Simulation summary

LC-ωPBE-D3(BJ)/SMD//B3LYP-D4 predicts that the hydrolytic Si-O bond cleavage in SiH(SiH3)2-OH, representing silicon, by water in water (3 additional explicit water molecules, pure water, associative mechanism) (remark: this method missed its lab check) has a reactant-complex free energy at 25 °C, referenced to the free reactants of 10.9 kJ mol⁻¹, a G_rel of the 1st intermediate (adduct, T = 25 °C, referenced to separated reactants) of 97.4 kJ mol⁻¹, a ΔG of the second intermediate vs. separated reactants (adduct, 25 °C) of 86.9 kJ mol⁻¹, a Gibbs energy ΔG of the Si–O bond-breaking transition state TS3 at 25 °C referenced to infinitely separated reactants of 89.5 kJ mol⁻¹ and a Gibbs free energy of the product complex relative to the separated reactants at 25 °C of 11.3 kJ mol⁻¹.